Crystal; Space group; Method; Calculated change of the functional's gap to the chalcopyrite form [eV]; Change of volume to the chalcopyrite form [%]
Bi2SnHg; R-3m; the relaxation of a second structure type (r2SCAN+rVV10); 0.00; 27.1